Simulation summary

the aqueous cleavage of the Si-O bond of Si-OH at a bridgehead of the cage Si(OSiH2O)3SiH (a cluster model of SiO2) by water (helped by H3PO4), 3 further explicit waters, etchant at 1 mol/L, associative path by PBE0-D3(BJ)/SMD//B3LYP-D4 (remark: this method missed its lab check; the change with temperature is unreliable) -> log10 of the per-bond transition state theory rate in s⁻¹ at 80 °C in 1 M etchant 0.2, log10 of the per-bond transition state theory rate in s⁻¹ at 160 °C in 1 M etchant 0.3
oxidation of the Ge-Ge bond of cluster-model germanium, GeH2(OH)-GeH3, by H2O2 with added HF in water, 1 mol dm⁻³ preassociated etchant, 3 further water molecules treated explicitly, oxidation in more than one elementary step by r2SCAN-D4/SMD//B3LYP-D4 (remark: this method missed its lab check; the change with temperature is unreliable; ωB97M-V's barriers for Ge and SiGe are far above those from measured etch rates) -> log10 of the pseudo-first-order Eyring rate constant per bond in s⁻¹ at 80 °C and 1 mol/L preassociated etchant 0.7
aqueous Sn(OH)F2-OSn(OH)3 + HF + H3O⁺ reaction (Sn–O cleavage, SnO2 cluster model), 3 additional explicit water molecules, 1 M preassociated etchant, incoming ligand binds to the metal first by ωB97M-V/C-PCM//B3LYP-D4 (remark: this method missed its lab check; the change with temperature is unreliable; the metal has fewer neighbors than in many solids, so may react far more easily than its film; the metal may hold too few waters; ωB97M-V's barriers on metals are below measured ones; forms with a further bridge, which can be much lower, were left out) -> log10 of the pseudo-first-order Eyring rate constant per bond in s⁻¹ at 80 °C and 1 mol/L preassociated etchant 3.8
aqueous SiF3-N(CH3)SiH3 + HF + H3O⁺ reaction (Si–N cleavage, SiCN cluster model), 3 additional explicit water molecules, 1 M preassociated etchant, associative pathway by LC-ωPBE-D3(BJ)/SMD//B3LYP-D4 (remark: this method missed its lab check; the change with temperature is unreliable; rough, as its top isn't a saddle; ωB97M-V's Si-N barriers are far below those from measured etch rates) -> log10 of the pseudo-first-order Eyring rate constant per bond in s⁻¹ at 80 °C and 1 mol/L preassociated etchant 3.3
Zr(OH)3-NHZr(OH)3 + H2O2 reaction (aq, Zr–N cleavage, O–O retained, cluster model of oxidized Zr nitride surface), 3 added explicit waters, c(etchant) = 1 mol/L, via initial addition of the new group to the metal by PBE0-D3(BJ)/SMD//B3LYP-D4 (remark: this method missed its lab check; the change with temperature is unreliable; the metal has fewer neighbors than in many solids, so may react far more easily than its film; the metal may hold too few waters; ωB97M-V's barriers on metals are below measured ones; forms with a further bridge, which can be much lower, were left out) -> log10 of the per-bond transition state theory rate in s⁻¹ at 80 °C in 1 M etchant 4.9
Si-O bond cleavage in Si(CH2OH)(OH)2-OSiH3 by HF2⁻ in water (cluster model of a low-k film or silane monolayer), 3 additional explicit H₂O, etchant at 1 mol L⁻¹, associative reaction path by LC-ωPBE-D3(BJ)/SMD//B3LYP-D4 (remark: this method missed its lab check; the change with temperature is unreliable) -> log10 of the per-bond transition state theory rate in s⁻¹ at 80 °C in 1 M etchant 4.0
aqueous Al(OH)F(H2O)-NHAl(OH)2(H2O) + HF + H3O⁺ reaction (Al–N cleavage, AlN cluster model), 3 additional explicit water molecules, 1 M preassociated etchant, incoming ligand binds to the metal first by r2SCAN-D4/SMD//B3LYP-D4 (remark: this method missed its lab check; the change with temperature is unreliable; the metal has fewer neighbors than in many solids, so may react far more easily than its film; the metal may hold too few waters; ωB97M-V's barriers on metals are below measured ones; forms with a further bridge, which can be much lower, were left out) -> log10 of the pseudo-first-order Eyring rate constant per bond in s⁻¹ at 80 °C and 1 mol/L preassociated etchant 4.8
aqueous Sn-O scission with HF as the etching species (Sn(OH)2F-OSn(OH)3 cluster for SnO2), 3 added explicit waters, c(etchant) = 1 mol/L, via initial addition of the new group to the metal by PBE0-D3(BJ)/SMD//B3LYP-D4 (remark: this method missed its lab check; the change with temperature is unreliable; the metal has fewer neighbors than in many solids, so may react far more easily than its film; the metal may hold too few waters; ωB97M-V's barriers on metals are below measured ones; forms with a further bridge, which can be much lower, were left out) -> log10 of the per-bond transition state theory rate in s⁻¹ at 80 °C in 1 M etchant 5.3